Computed values

compound  space group  case  method  result
Sc2GeTe (10-14)  R-3m, #166  -  r2SCAN  vacuum work function 4.19 eV
clinopyroxene magnesium metagermanate  C2/c, #15  -  r2SCAN+rVV10, averaged at 300 K  average hole effective mass 2.13 m_0
LaMgBePN4  P1, #1  -  HSE06  ΔEf -1.12 eV per atom
RhPdIn2 (111)  Fm-3m, #225  -  r2SCAN  vacuum work function 4.41 eV
YNb3O6  P6322  -  r2SCAN  ion-clamped dielectric constant (r²SCAN) 8.31
CsC8Te  P2_1/c, #14  -  r2SCAN+rVV10  mass density 3.03 g/cm3; E_compound − E_competing phases 57 meV per atom; cohesion energy 6.66 eV per atom; DOS at the Fermi level 0.15 per eV per atom
ThTaN3  Pmn2_1, #31  -  PBEsol  mass density 11.72 g/cm3; E_compound − E_competing phases -188 meV per atom
Sm18Si4As17 (0001)  P3m1, #156  -  r2SCAN  surface energy 0.58 J/m²
TiTa4Si2Sb  I4/mcm  -  r2SCAN  ΔEf -0.54 eV per atom
potassium digermanate  P2_1/c, #14  -  r2SCAN  atomic volume 17.6 Å^3/atom
CdIn4As4Te  P-3m1, #164  -  r2SCAN+rVV10  ΔEf -0.28 eV per atom
CaHgMo2O8  I-4, #82  -  r2SCAN+rVV10  atomic volume 12.8 Å^3/atom
Ti6Al4Bi  P4/nmm  -  r2SCAN  net magnetization 0.00 μB per atom
TaNbBC  Cmcm  (010) surface  r2SCAN  adsorption energy of the undissociated H2O molecule with the r²SCAN meta-GGA -0.92 eV
CdIn2GeN4  Pmn2_1, #31  -  r2SCAN  theoretical bandgap 0.68 eV
RbScO2 (010)  P2_12_12_1, #19  -  r2SCAN  surface energy 1.05 J/m²